Q: What does r2SCAN give for Ni6SbO8 (Fm-3m)?
A: The shear modulus μ is 51 GPa and the Young's modulus is 139 GPa.

Q: What does Boltzmann equation in PET-MAD, on a structure that the potential relaxed and DFT didn't give for tetragonal Mg2SeS (P-4m2, tetragonal) (temperature: 300)?
A: The MLIP-BTE fraction of phonon thermal conductivity arising from intermode tunneling at 300 K is 0.45 %, the MLIP-BTE ratio of four-phonon to total scattering for heat-conducting modes at T = 300 K is 10.5 %, the phonon mean free path at 50% cumulative lattice thermal conductivity at 300 K (BTE, machine-learning potential) is 99.6 nm, the aa component of the lattice thermal conductivity tensor at 300 K (phonon Boltzmann equation, ML interatomic potential) is 23.22 W/m·K, the MLIP-BTE κl ∥ b at 300 K is 23.22 W/m·K and the c-axis κ_lat at 300 K from Boltzmann transport with a machine-learned force field is 18.09 W/m·K.

Q: What does r2SCAN give for orthorhombic aluminium orthoborate (AlBO3) (Cmcm, orthorhombic) (temperature: 300)?
A: The phonon thermal conductivity along the c axis at 300 K from r2SCAN Boltzmann transport calculations is 26.64 W/m·K.

Q: What does r²SCAN+rVV10 give for orthorhombic strontium indium arsenide Sr3InAs3 (Pnma, orthorhombic)?
A: The bulk modulus is 42 GPa.